First-principles data

With HSE, we obtain for substitutional Mg on the B site paired with a H interstitial in zinc-blende BN (charge +1, spin 1/2, about Cs symmetry, nucleus: N with 4 B at 1.55 to 1.57 Å, 2.36 Å from the atom with the most spin) (remark: probably depends on the cell's size) a principal ¹⁴N hyperfine value (smallest in size) of 0.04 MHz, a principal ¹⁴N hyperfine value (middle in size) of -0.05 MHz, a principal ¹⁴N hyperfine value (largest in size) of 11.6 MHz and a core-polarization part of the isotropic ¹⁴N hyperfine coupling of -3.81 MHz.

Calculations on a surface P atom (bonded to 3 In, and to F of the adsorbate; 0.5 Å below the adsorbate-free surface's top heavy atom) beside reacted SF6 (split into F3S (with no bond to the surface), 2 × F (on In) and F (on P)) on pristine InP(110) (coverage 0.68 per nm²) with PBEsol ΔSCF on r2SCAN+rVV10 geometries (remark: its lab check passed, but had no case like this; other products may be lower) yield a core-level P 2p3/2 binding energy (from the vacuum level of the adsorbate-free surface, calibrated to one measured line) of 135.22 eV and a core-level P 2p3/2 binding-energy shift (relative to the substrate's own line) of 1.71 eV.

With r2SCAN+rVV10 on rev-vdW-DF2 geometries, we obtain for an ordered monolayer of the phosphonic acid C6H6F9O3P (R-PO(OH)2 → RPO3H* + ½ H2, R = 1H,1H,2H,2H-perfluorohexyl) on clean Ru(0001) (3.17 molecules per nm², 2 per cell) (remark: not checked against measurements) a reaction energy per molecule (from the uncoated surface and the gas, negative if favourable) of -2.85 eV and a work function of the uncoated surface of 5.17 eV.

Calculations on substitutional Os on the Ga site in cubic GaP (charge 0, spin 1/2, about C3v symmetry, nucleus: Ga with 4 P at 2.36 Å, 7.78 Å from the atom with the most spin, mean of 3 alike) with HSE (remark: the isotropic part lacks core polarization) yield an isotropic ⁶⁹Ga hyperfine coupling a of 20.4 MHz and an axial ⁶⁹Ga hyperfine coupling b (A∥ = a + 2b) of 0.95 MHz.

With r2SCAN-D4//rev-vdW-DF2, we obtain for gaseous Al2(hmds)2(Me)2(NH2)2 in the saturated vapor over solid Al2(hmds)2(Me)2(NH2)2 (molecular crystal, space group P21/c, 2 formula units per primitive cell, hypothetical packing copied from the Ga analogue) (remark: the same calculation in rev-vdW-DF2 missed its lab check on differences between like compounds; melting and decomposition are ignored; this method overstates metal-organics' vapor pressures, on average over tenfold; a very soft mode may overstate the entropy and pressure) a mole fraction (at the temperature where the vapor pressure is 1 Torr) of 1.

Calculations on substitutional Ir on the In site in bixbyite In2O3 (on the In site with 6 O neighbours at a mean 2.18 Å, net spin 1 μB at charge +1 and 0 μB at charge 0) with DD-r2SCAN (remark: the carrier changes its orbital on the way; such barriers missed their lab check, and real ones can be far lower) yield a classical capture barrier from the configuration-coordinate curves (electron capture at charge +1) of 0.01 eV and a Marcus capture barrier (electron capture at charge +1) of 0.01 eV.

Calculations on Ge migration by the interstitial mechanism in rhombohedral LaAlO3 [R-3c] (path: the lowest for long-range travel, charge 0) with r²SCAN (remark: depends on the cell's size; not checked against measurements) yield a migration barrier of 1.90 eV.

With r2SCAN molecular dynamics, we obtain for the recoil ejection of HfF from the surface of rearranged form of amorphous HfO2 with F, then modified (added HF: 1.7 per nm²) (kick along the outward normal to the group HfF as a whole, which has 4 Hf-F and 1 Hf-O bonds to the surface and whose Hf lies 1.84 Å below the highest atom, 1.19 nm² cell at 0 K) (remark: not checked against measurements; a learned potential made the glass) an outward kinetic energy left to the HfF4 once it has escaped (estimated after a recoil of 12.9 eV) of 1.40 eV, an outward kinetic energy left to the HfF4 once it has escaped (estimated after a recoil of 17.23 eV) of 5.42 eV and an outward kinetic energy left to the HfF4 once it has escaped (estimated after a recoil of 28.71 eV) of 17.54 eV.